Calculated properties

Calculations on H3PO4-induced splitting of Si(OH)3-OSi(OH)3 (SiO2 model cluster) at its Si–O bond under aqueous conditions (2 additional explicit water molecules, 1 M etchant, associative pathway, not the lowest path found) with ωB97M-V/SMD//B3LYP-D4 (remark: this method missed its lab check) yield a Gibbs energy barrier at 25 °C (largest rise from the reactants or any minimum reached first) of 70.5 kJ/mol. Calculations on the rupture of the Si–N bond of Si(NHSiH3)(NH2)2-NH2 (a molecular model of silicon nitride) by the OH⁻ anion together with the N(CH3)4⁺ cation in water (3 additional explicit water molecules, 1 M preassociated etchant, associative pathway) with ωB97M-V/SMD//B3LYP-D4 (remark: this method missed its lab check; ωB97M-V's Si-N barriers are far below those from measured etch rates) yield a Gibbs energy barrier at 25 °C (largest rise from the reactants or any minimum reached first) of 67.8 kJ/mol and a log10 of the Eyring rate per bond in s⁻¹ (25 °C, 1 mol/L of preassociated etchant) of 0.9. Calculations on the aqueous cleavage of the Ti-O bond of Ti(OH)3-OTi(OH)3 (a cluster model of TiO2) by acid hydrolysis with H3O⁺ (no further explicit waters, etchant at 1 mol/L, hydrolysis) with ωB97M-V/C-PCM//B3LYP-D4 (remark: this method missed its lab check; the metal has fewer neighbors than in many solids, so may react far more easily than its film; the metal may hold too few waters; with so few waters the barrier may be far off; ωB97M-V's barriers on metals are below measured ones; forms with a further bridge, which can be much lower, were left out) yield a Gibbs energy barrier at 25 °C (largest rise from the reactants or any minimum reached first) of 68.9 kJ/mol and a log10 of the Eyring rate per bond in s⁻¹ (25 °C, 1 mol/L of etchant) of 0.7. Calculations on Nb–N bond breaking by HF2⁻(aq) in the NbO(OH)2-NHNbO(OH)2 cluster model of an oxidized Nb nitride surface (1 M etchant, 3 more waters treated explicitly, bond from the metal to the incoming group forms first) with PBE0-D3(BJ)/SMD//B3LYP-D4 (remark: this method missed its lab check; the vibrations don't confirm a saddle; the metal has fewer neighbors than in many solids, so may react far more easily than its film; the metal may hold too few waters; ωB97M-V's barriers on metals are below measured ones; forms with a further bridge, which can be much lower, were left out) yield a Gibbs energy barrier at 25 °C (largest rise from the reactants or any minimum reached first) of 27.9 kJ/mol and a log10 of the Eyring rate per bond in s⁻¹ (25 °C, 1 mol/L of etchant) of 7.9. Calculations on the aqueous cleavage of the Si-Si bond of Si(OH)3-SiH2BH3⁻ (a cluster model of boron-doped silicon) by water (associative pathway in pure water, 3 extra explicit H2O) with ωB97M-V/C-PCM//B3LYP-D4 (remark: this method missed its lab check) yield a Gibbs energy barrier at 25 °C (largest rise from the reactants or any minimum reached first) of 165.8 kJ/mol and a log10 of the Eyring rate per bond in s⁻¹ (25 °C, in pure water) of -16.3. With ωB97M-V/SMD//B3LYP-D4, we obtain for the aqueous-phase reaction of two molecules of HF with the low-k SiCOH model cluster Si(CH3)2(OH)–OSiH3 that breaks the Si–O bond (direct reaction with 1 molar preassociated etchant, no adduct formed, 3 added explicit waters, not the lowest path identified) (remark: this method missed its lab check) a Gibbs energy barrier at 25 °C (largest rise from the reactants or any minimum reached first) of 79.8 kJ/mol. With LC-ωPBE-D3(BJ)/SMD//B3LYP-D4, we obtain for the aqueous oxidation of the Si-Si bond of Si(SiH3)(OH)2-SiH3 (a cluster model of silicon) by H2O2 (2 further explicit waters, etchant at 1 mol/L, multistep oxidation) (remark: this method missed its lab check) a Gibbs energy barrier at 25 °C (largest rise from the reactants or any minimum reached first) of 101.2 kJ/mol and a log10 of the Eyring rate per bond in s⁻¹ (25 °C, 1 mol/L of etchant) of -4.9. With ωB97M-V/C-PCM//B3LYP-D4, we obtain for acid hydrolysis of the In–N bond in the InN cluster model InF2(H2O)-NHIn(OH)2(H2O) by aqueous H3O⁺ (3 additional explicit water molecules, 1 M etchant, hydrolysis) (remark: this method missed its lab check; the metal has fewer neighbors than in many solids, so may react far more easily than its film; the metal may hold too few waters; ωB97M-V's barriers on metals are below measured ones; forms with a further bridge, which can be much lower, were left out) a Gibbs energy barrier at 25 °C (largest rise from the reactants or any minimum reached first) of 70.1 kJ/mol and a log10 of the Eyring rate per bond in s⁻¹ (25 °C, 1 mol/L of etchant) of 0.5. With LC-ωPBE-D3(BJ)/SMD//B3LYP-D4, we obtain for aqueous Si-Si bond cleavage of SiH2-Si by HF plus H3O⁺, ten-atom silicon cage capped with H, edge site, as on the (100) face (cluster model) (microsolvated by 3 additional H2O, c(preassociated etchant) = 1 mol/L, direct path without an adduct) (remark: this method missed its lab check) a Gibbs energy barrier at 25 °C (largest rise from the reactants or any minimum reached first) of 144.7 kJ/mol and a log10 of the Eyring rate per bond in s⁻¹ (25 °C, 1 mol/L of preassociated etchant) of -12.6. With DLPNO-CCSD(T)/CBS//B3LYP-D4 plus ωB97M-V/SMD solvation, we obtain for acid hydrolysis of the Si-C bond of SiF3-CH2OH by H3O⁺ in water (cluster model of an as-deposited or plasma-treated low-k film) (associative pathway, 3 additional explicit waters, etchant concentration 1 mol/L) (remark: this method missed its lab check; probably too high, as the hydronium must stay beside the bond) a Gibbs energy barrier at 25 °C (largest rise from the reactants or any minimum reached first) of 183.3 kJ/mol and a log10 of the Eyring rate per bond in s⁻¹ (25 °C, 1 mol/L of etchant) of -19.3. Calculations on the breaking of the Al-O bond in a cluster model of Al2O3, AlCl2(H2O)-OAl(OH)2(H2O), on reaction with F⁻ in the aqueous phase (1 M etchant, 3 more waters treated explicitly, bond from the metal to the incoming group forms first) with LC-ωPBE-D3(BJ)/SMD//B3LYP-D4 (remark: this method missed its lab check; the metal has fewer neighbors than in many solids, so may react far more easily than its film; the metal may hold too few waters; ωB97M-V's barriers on metals are below measured ones; forms with a further bridge, which can be much lower, were left out) yield a Gibbs energy barrier at 25 °C (largest rise from the reactants or any minimum reached first) of 45.4 kJ/mol and a log10 of the Eyring rate per bond in s⁻¹ (25 °C, 1 mol/L of etchant) of 4.8. Calculations on the Si-C bond of SiF3-CH2Cl cleaved by water in aqueous solution (a cluster model of an as-made or plasma-treated low-k film) (associative pathway in pure water, 3 extra explicit H2O) with DLPNO-CCSD(T)/CBS//B3LYP-D4 plus ωB97M-V/SMD solvation (remark: this method missed its lab check) yield a Gibbs energy barrier at 25 °C (largest rise from the reactants or any minimum reached first) of 148.8 kJ/mol and a log10 of the Eyring rate per bond in s⁻¹ (25 °C, in pure water) of -13.3. With PBE0-D3(BJ)/SMD//B3LYP-D4, we obtain for the reaction of H3PO4(aq) with the low-k SiOCH model cluster Si(OH)2F-CH3 that cleaves the Si–C bond (associative pathway, 3 additional explicit waters, etchant concentration 1 mol/L) (remark: this method missed its lab check) a Gibbs energy barrier at 25 °C (largest rise from the reactants or any minimum reached first) of 159.0 kJ/mol and a log10 of the Eyring rate per bond in s⁻¹ (25 °C, 1 mol/L of etchant) of -15.1. With ωB97M-V/C-PCM//B3LYP-D4, we obtain for OH⁻-mediated Si–N bond breaking in the SiF3-NHSiH3 cluster model of silicon nitride in water (6 additional explicit water molecules, 1 M etchant, associative mechanism, second alternative to the lowest pathway found) (remark: this method missed its lab check; ωB97M-V's Si-N barriers are far below those from measured etch rates) a Gibbs energy barrier at 25 °C (largest rise from the reactants or any minimum reached first) of 74.2 kJ/mol. Calculations on the aqueous silicon oxynitride etch step in which water breaks the Si-O bond of the model cluster Si(OH)3-OSi(NH2)3 with the help of H3PO4 (3 additional explicit water molecules, 1 M etchant, associative pathway, not the lowest path found) with r2SCAN-D4/SMD//B3LYP-D4 (remark: this method missed its lab check) yield a Gibbs energy barrier at 25 °C (largest rise from the reactants or any minimum reached first) of 78.1 kJ/mol. Calculations on Si-H bond oxidation by HO2⁻ in water (Si cluster model Si(SiH3)3-H) (2 extra explicit H2O, [etchant] = 1 M, multistep oxidation pathway) with r2SCAN-D4/SMD//B3LYP-D4 (remark: this method missed its lab check) yield a Gibbs energy barrier at 25 °C (largest rise from the reactants or any minimum reached first) of 45.8 kJ/mol and a log10 of the Eyring rate per bond in s⁻¹ (25 °C, 1 mol/L of etchant) of 4.8. With DLPNO-CCSD(T)/CBS//B3LYP-D4 plus ωB97M-V/SMD solvation, we obtain for the Si–N bond-breaking reaction between HF and Si(NH2)3-NH2 (silicon nitride in the cluster approximation) under aqueous conditions (1 explicit waters beyond the reactants, c(etchant) = 1 mol/L, associative) (remark: this method missed its lab check; ωB97M-V's Si-N barriers are far below those from measured etch rates) a Gibbs energy barrier at 25 °C (largest rise from the reactants or any minimum reached first) of 20.8 kJ/mol and a log10 of the Eyring rate per bond in s⁻¹ (25 °C, 1 mol/L of etchant) of 9.2. Calculations on OH⁻-mediated Si–N bond breaking in the SiF3-N(SiH3)2 cluster model of silicon nitride in water (6 additional explicit water molecules, 1 M etchant, associative mechanism, second alternative to the lowest pathway found) with ωB97M-V/SMD//B3LYP-D4 (remark: this method missed its lab check; rough, as a constrained structure stands in for a saddle; ωB97M-V's Si-N barriers are far below those from measured etch rates) yield a Gibbs energy barrier at 25 °C (largest rise from the reactants or any minimum reached first) of 80.7 kJ/mol. Calculations on the Si–O bond-breaking reaction of the SiO2 model cluster Si(OSiH3)2(OH)-OH with HO2⁻ (O–O bond retained) in water (3 additional explicit water molecules, 1 M etchant, associative pathway, not the lowest path found) with PBE0-D3(BJ)/SMD//B3LYP-D4 (remark: this method missed its lab check) yield a Gibbs energy barrier at 25 °C (largest rise from the reactants or any minimum reached first) of 77.6 kJ/mol. With ωB97M-V/SMD//B3LYP-D4, we obtain for the aqueous cleavage of the Si-O bond of Si(OH)3-OGe(OH)3 (a cluster model of SiGe's oxide) by H2F3⁻ (3 further explicit waters, etchant at 1 mol/L, associative path) (remark: this method missed its lab check) a Gibbs energy barrier at 25 °C (largest rise from the reactants or any minimum reached first) of 38.8 kJ/mol, a log10 of the Eyring rate per bond in s⁻¹ (25 °C, 1 mol/L of etchant) of 6.0 and a log10 of the second-order Eyring rate constant per bond in L mol⁻¹ s⁻¹ (25 °C, dilute limit) of 6.2. With LC-ωPBE-D3(BJ)/SMD//B3LYP-D4, we obtain for the GeH2(GeH3)-H germanium model cluster with its Ge-H bond oxidized by H2O2 + HCl in aqueous solution (concerted oxidation pathway, 3 extra explicit waters, 1 mol L⁻¹ pre-associated etchant) (remark: this method missed its lab check; B3LYP-D4 and ωB97M-V disagree, so the saddle may be misplaced; ωB97M-V's barriers for Ge and SiGe are far above those from measured etch rates) a Gibbs energy barrier at 25 °C (largest rise from the reactants or any minimum reached first) of 149.3 kJ/mol and a log10 of the Eyring rate per bond in s⁻¹ (25 °C, 1 mol/L of preassociated etchant) of -13.4. With ωB97M-V/SMD//B3LYP-D4, we obtain for the aqueous cleavage of the Si-H bond of Si(OSiH3)2(SiH3)-H (a cluster model of silicon's native oxide) by acid hydrolysis with H3O⁺ (adduct-free direct pathway, 1 M etchant, 3 added explicit waters) (remark: this method missed its lab check; probably too high, as the hydronium must stay beside the bond) a Gibbs energy barrier at 25 °C (largest rise from the reactants or any minimum reached first) of 122.6 kJ/mol, a log10 of the Eyring rate per bond in s⁻¹ (25 °C, 1 mol/L of etchant) of -8.7 and a log10 of the second-order Eyring rate constant per bond in L mol⁻¹ s⁻¹ (25 °C, dilute limit) of -8.7. Calculations on the attack of H2O2 on the Si-N bond of the silicon nitride model cluster SiF3-N(SiH3)2 in aqueous solution, cleaving it with the O-O bond of H2O2 preserved (3 additional explicit water molecules, 1 M etchant, associative mechanism, second alternative to the lowest pathway found) with PBE0-D3(BJ)/SMD//B3LYP-D4 (remark: this method missed its lab check; ωB97M-V's Si-N barriers are far below those from measured etch rates) yield a Gibbs energy barrier at 25 °C (largest rise from the reactants or any minimum reached first) of 56.4 kJ/mol. Calculations on Si-H cleavage, Si(CH3)3-H cluster for H-rich SiC or SiCO, HF2⁻, aqueous (adduct-free direct pathway, 1 M etchant, 3 added explicit waters) with PBE0-D3(BJ)/SMD//B3LYP-D4 (remark: this method missed its lab check) yield a Gibbs energy barrier at 25 °C (largest rise from the reactants or any minimum reached first) of 100.3 kJ/mol and a log10 of the Eyring rate per bond in s⁻¹ (25 °C, 1 mol/L of etchant) of -4.8.